First-principles data

| Crystal | Symmetry | Case | Method | Result |
|---|---|---|---|---|
| Nb2AuC | No. 166 | +0.5% biaxial strain parallel to (10-10) | DFT (PBEsol) | density of states within about 0.2 eV of the Fermi level 0.489 states/eV per atom; mean Fermi velocity 4.863 10⁵ m/s; energy relative to the unstrained cell 0.798 meV/atom; mean in-plane stress, positive in tension 1.795 GPa |
| Ga2AlP3 | I-4m2 | +3% biaxial strain in the (001) plane | DD-r2SCANH | calculated smallest direct gap 2.093 eV |